Within HSE06, a vacant Si site near the SiO2/4H-SiC interface, SiO2 on both polar faces (3.2 Å into the 4H-SiC from its (0001) silicon-face interface with SiO2 (interface 1)) (remark: one site in one model; a metastable level; the defect moves or rebonds away from this site; this method missed its lab check) is found to have a position of the +1/0 charge transition level relative to the valence-band maximum of 4H-SiC of 2.29 eV and a position of the 0/-1 charge transition level relative to the valence-band maximum of 4H-SiC of 1.45 eV.